First-principles data

Crystal	Case	Functional	Remark	Cation interlayer relaxation Δd_2,3 vs. bulk (counted from the P+ surface) [%]	Cation interlayer relaxation Δd_4,5 vs. bulk (counted from the P+ surface) [%]	Cation interlayer relaxation Δd_5,6 vs. bulk (counted from the P+ surface) [%]
substrate-free ZrO₂ film with a thickness of 10 cation layers, cut parallel to the (111) plane of the polar Pca21 crystal	polarization along c, 1 F⁻ adsorbed on the positive surface and 1 O replaced by F on the negative surface per 46 Å² cell	r2SCAN+rVV10	not checked against measurements	-0.3	-0.1	-0.1